Calculated properties

* Mo self-diffusion along the Σ5 (001) twist grain boundary in bcc Mo: r²SCAN (remark: this method missed its lab check) E_m^vac along [310] for Mo 0.49 eV, E_m^vac along [-130] for Mo 0.49 eV, energy barrier for migration of molybdenum self-interstitials parallel to [310] 0.29 eV, energy barrier for migration of molybdenum self-interstitials parallel to [-130] 0.29 eV
* Mo self-diffusion along the coincidence interface of Mo(110) with TiN(001), matched at 12:10 surface cells, rotated by 26.2°, TiN strained by -1.9% and -4.1%: GGA-PBEsol (remark: the same calculation in r2SCAN missed its lab check; an idealized interface) E_m^vac along [-111] for Mo 1.06 eV, E_m^vac along [1-12] for Mo 1.57 eV, energy barrier for migration of molybdenum self-interstitials parallel to [-111] 1.06 eV, energy barrier for migration of molybdenum self-interstitials parallel to [1-12] 1.06 eV
* Mo self-diffusion along the coincidence interface of Mo(110) with bcc Ta(110), matched at 9:8 surface cells, rotated by 19.5°, Ta strained by 1.1% and 1.1%: RPBE (remark: the same calculation in r2SCAN missed its lab check; an idealized interface; metastable, as the host can rebuild around the defect; an atom of the conductor has entered the other material) E_m^vac along [-111] for Mo 2.52 eV, E_m^vac along [1-12] for Mo 2.52 eV